Compound; Space group; Case; Method; Remark; Electron effective mass [m_e]
BN; P-6m2; sheet, 1 layer; r²SCAN+rVV10; -; 0.94
CsLi2AuS2; C2/m; -; GGA-PBE; doubtful; 0.57
monoclinic Hf4ZrSe10 (hafnium zirconium selenide); C2/m; ultrathin sheet, 2L; DFT-LDA; doubtful; 0.36
CsTlClBr; P4mm; -; GGA-PBE; doubtful; 0.43